PBEsol gives antimony replacing niobium at the pure edge (1/2)⟨111⟩ dislocation in Nb (niobium metal) [Im-3m, cubic] (Burgers vector 1/2⟨111⟩, line along ⟨112⟩, glide plane (110), one defect per 8.0 Å of line) a Sb nearest-neighbour distance in bulk of 2.90 angstrom and a Löwdin partial charge of Sb in bulk material of -0.02 e.

r2SCAN predicts that substitutional Sb on the Al site at the Sb-core 90° Shockley partial in AlSb (aluminum antimonide) [F-43m, cubic] (Burgers vector 1/6⟨112⟩, line along ⟨110⟩, glide plane (111), core structure: glide set, with the double-period reconstruction, one defect per 17.5 Å of line) has a shortest bond length of Sb at the dislocation core in the -2 charge state of 2.82 angstrom, a Löwdin atomic charge of Sb at the dislocation core (defect charge state -2) of 0.18 e, a core-centre distance of the minimum-energy site, charge -2 of 0.9 angstrom and a percentage excess in Voronoi volume, in the pristine core, at its preferred site in charge state -2 of 1.9 %.